- Pt7Te13 in P3, (0001) surface: r2SCAN+rVV10 adsorption energy of H by the try's functional -0.38 eV